First-principles data

formula & symmetry & case & functional & E$_{vac}$ − E$_{CBM}$ [eV] \\
\hline
Na$_{2}$LiGaAs$_{2}$ & Cmce & (110) surface plane, 9.2 Å slab & DFT (PBE) & 3.37 \\